Computed values

Sr2TaO3N in Immm by HSE06 -> calculated minimum vertical gap between the valence and conduction bands 1.83 eV, calculated E_g^SOC 1.81 eV, crystallographic density D_x 6.78 g/cm³, energy relative to competing phases 46 meV/atom
Zr2PI2 in P-3m1 by linear response in PBEsol -> λ 0.28
Zr3Fe in C2/m by r2SCAN -> rms Fermi velocity 2.16 10⁵ m/s
GaB2P3O12 in I-4 by r2SCAN -> V/N 11.6 Å^3/atom
VAlB4 in Immm by a learned potential, quasi-harmonic to first order, on a structure that the potential relaxed and DFT didn't -> coefficient of linear thermal expansion parallel to c at 300 K (machine learning force field) 12.5 ppm/°C
Cu3AlS4 in P-43m by r2SCAN+rVV10 -> E_form -0.63 eV/atom
zirconium nitride iodide in C2/c by r2SCAN+D4 -> crystallographic density D_x 5.10 g/cm³ [lab value: ZrNI (FeOCl type, Pmmn): density 5.31 g/cm³ (X-ray density, X-ray powder diffraction)]
Zn4O(BO3)2 in P1 by r2SCAN -> total magnetic moment per atom 0.00 μB/atom
BiIBr2 in Pnma by r2SCAN+D3 -> E_form -0.68 eV/atom
OsSbP in Pmn21 by r2SCAN+rVV10 -> crystallographic density D_x 10.59 g/cm³, atomisation energy per atom 5.26 eV/atom
ThSiI in P-3m1 by PBEsol -> twice the first moment of the Eliashberg function α²F(ω) 158 meV², Allen–Dynes logarithmic average frequency 16.2 meV
KLi2AlF6 in Imm2 by r2SCAN+rVV10 (remark: without LO-TO splitting) -> maximum zone-center phonon frequency (no LO-TO splitting) 631 cm-1
AgAsSe in P-3m1 by r2SCAN+rVV10 -> V/N 24.7 Å^3/atom
NiRuBeSi in F-43m by r2SCAN -> rigidity modulus 101 GPa, E-modulus 265 GPa
AgCuI2 in P-4m2 by r2SCAN+D4 -> minimum VB1–VB2 splitting over states near the VBM 0.00 eV, m_h* along the lightest direction 1.43 m_0, largest principal effective mass of holes 11.34 m_0, energy separation to the next band at the valence band maximum 0.00 eV, highest conduction- or valence-band effective mass m* in any direction 11.34 m_0, larger of the electron and hole density-of-states effective masses 3.29 m_0
Zr2Si3 in Pmmn by r2SCAN -> V/N 17.1 Å^3/atom
ThNBr in P4/nmm by r2SCAN+rVV10 -> total magnetic moment per atom 0.00 μB/atom
BaSrHfSnO6 in F-43m by HSE06 -> calculated E_gap 5.87 eV
LaRh2Si2 in I4/mmm by r2SCAN -> phonon-limited resistivity at 300 K along the most conductive direction (r2SCAN) 15.42 μΩ·cm, ratio of the largest to the smallest principal resistivity calculated with r2SCAN 2.14, phonon-limited resistivity at 77 K from the Ziman formula (r2SCAN) 3.22 μΩ·cm, r2SCAN relative temperature coefficient of the electron-phonon resistivity, d(ln ρ)/dT, at 300 K 0.38 % per K, Drude momentum relaxation time at T = 300 K calculated with r²SCAN 12.2 fs, plasma energy ħω_p (r2SCAN) 4.10 eV
Ta2ReOs in Fm-3m by phonons alone in r2SCAN, at 300 K -> electron λ_mfp (300 K, r2SCAN) 3.4 nm
TlWO2F3 in P2_1 by r2SCAN -> total magnetic moment per atom 0.00 μB/atom
Tl2Cu2Hf3Se8 in C2/m by r2SCAN+rVV10 -> total magnetic moment per atom 0.00 μB/atom
KF·2H2O in Pmc2_1 by r2SCAN+rVV10 -> V/N 11.2 Å^3/atom
Li2SO4·H2O in P1 by r2SCAN -> crystallographic density D_x 2.09 g/cm³, atomisation energy per atom 4.23 eV/atom [lab value: Li2SO4(H2O) (monoclinic, P21): density 2.06 g/cm³]
SrPd2H3 in Immm by r2SCAN -> total magnetic moment per atom 0.00 μB/atom
EuSnCl4 in P4/mmm by r2SCAN+rVV10 -> V/N 27.1 Å^3/atom
ScGa in Cmcm by r2SCAN -> calculated E_gap 0.00 eV
Bi2Ge3Te6 in R3m by r2SCAN+D4 -> crystallographic density D_x 6.82 g/cm³, energy relative to competing phases 61 meV/atom, density of states at the Fermi level 0.09 per eV per atom [lab value: density 7.15 g/cm³ (directly measured density)]
LaYBr2 in P-3m1 by PBEsol -> 300 K nanowire resistivity for a square cross section 8 nm on a side 38.8 μΩ·cm
RbCdSbTe3 in Cmc2_1 by r2SCAN -> electronic contribution to the dielectric constant 10.58
Ca2IBrF2 in P4mm by vdW-DF3-opt2 -> E_form -3.02 eV/atom
Hf4N5 in C2/m by PBE -> total magnetic moment per atom 0.00 μB/atom